Simulation summary

With DFT-r2SCAN, we obtain for RhIrP6 [C2/m] an avg. Bader charge (Rh) of 0.02 e, an avg. Bader charge (Ir) of -0.08 e and an avg. Bader charge (P) of 0.01 e.

With r2SCAN+rVV10, we obtain for C9H10ClNO2 [P-1] an avg. Bader charge (C) of 0.17 e, an avg. Bader charge (H) of 0.30 e, an avg. Bader charge (O) of -1.24 e, an avg. Bader charge (N) of -1.35 e and an avg. Bader charge (Cl) of -0.76 e.

Calculations on orthorhombic CrHoB4 [Pbam] with DFT-r2SCAN yield an avg. Bader charge (Ho) of 1.67 e, an avg. Bader charge (Cr) of 0.90 e and an avg. Bader charge (B) of -0.64 e.

Calculations on La4RhSb [C2/c] with DFT-r2SCAN yield an avg. Bader charge (La) of 0.83 e, an avg. Bader charge (Rh) of -1.57 e and an avg. Bader charge (Sb) of -1.75 e.

Calculations on triclinic C22H28Cl6O2Sn2 [P-1] with r2SCAN+rVV10 yield an avg. Bader charge (Sn) of 1.94 e, an avg. Bader charge (H) of 0.04 e, an avg. Bader charge (C) of 0.03 e, an avg. Bader charge (O) of -1.12 e and an avg. Bader charge (Cl) of -0.60 e.

Calculations on tetragonal NbAgNa2Se4 [I-42m] with DFT-r2SCAN yield an avg. Bader charge (Na) of 0.87 e, an avg. Bader charge (Ag) of 0.31 e, an avg. Bader charge (Nb) of 1.70 e and an avg. Bader charge (Se) of -0.94 e.

With r2SCAN+rVV10, we obtain for orthorhombic HfCu2BaSe4 [I222] an avg. Bader charge (Ba) of 1.50 e, an avg. Bader charge (Cu) of 0.30 e, an avg. Bader charge (Hf) of 1.99 e and an avg. Bader charge (Se) of -1.02 e.

With r2SCAN+rVV10, we obtain for MoNCl3 [P-1] an avg. Bader charge (Mo) of 2.24 e, an avg. Bader charge (N) of -0.88 e and an avg. Bader charge (Cl) of -0.45 e.